Ga6Se5S [P3m1] (+1.6% uniaxial strain along [1-100]) was studied in r2SCAN+D3(BJ), where its wavenumber of the lowest-lying optical phonon at the Brillouin zone centre (negative if imaginary) equals 15.32 1/cm. Within r2SCAN meta-GGA, ScMnRhPt [F-43m] is found to have a density of electronic states g(E) within roughly 0.2 eV on either side of the Fermi level of 0.360 states/eV per atom, a mean Fermi speed of 4.861 10⁵ m/s, a spin polarisation in the vicinity of the Fermi level of 29.45 % and a largest single-site spin moment (m_max) of 4.209 Bohr magnetons. Within r2SCAN meta-GGA, TaMnCoAl [F-43m] (at 3 GPa) (remark: without LO-TO splitting) is found to have a highest Γ-point phonon frequency of 351 1/cm. Sc2TiAuC [P4/mmm] (at 4 GPa) was studied in r2SCAN meta-GGA, where its length of lattice vector a equals 4.458 Å, its c-axis length equals 4.076 Å, its D_calc equals 7.109 g/cm³, its mean NN distance equals 2.311 Å and its Ti-site bond length averaged over the 2 nearest neighbours equals 2.038 Å. Within r2SCAN+D3(BJ), Ba2SH2 [P-3m1] (at 3 GPa) is found to have a total (electronic + ionic) dielectric constant of 9.3. GaAlB2As3P [Pm] was studied in HLE17, where its calculated energy band gap equals 0.88 eV. Within DFT (PBEsol), Mo2CSi [Pmn21] (remark: without LO-TO splitting) is found to have a highest Γ-point phonon frequency of 698 1/cm. Within PET-MAD-S 1.6 (machine-learned potential), GaAl2N3 [Imm2] (at 12 GPa) is found to have an atomic volume of 10.2 Å³/atom. Within BEEF-vdW, RuNiCu2Al4 [Pmmm] is found to have a calculated energy band gap of 0.00 eV. Within r2SCAN meta-GGA, Bi2S3 [P21/m] is found to have a D_calc of 5.817 g/cm³, a mean NN distance of 2.695 Å, a length of lattice vector a of 7.420 Å, a unit-cell parameter b of 4.038 Å, a c-axis length of 9.807 Å and a conventional-cell β of 92.44 deg. As measured, Bi2S3 (Pnma) has a density of 7 g/cm³. Within r2SCAN meta-GGA, TaIrSi [F-43m] (remark: without LO-TO splitting) is found to have a highest Γ-point phonon frequency of 288 1/cm. Mg2Cd3Se3Te2 [R3m] was studied in HSE06 hybrid DFT, where its atomic volume equals 30.5 Å³/atom.